compound, space group, theory, ΔH_f [eV/atom]
InAlNSb, R3m, PBE, 0.02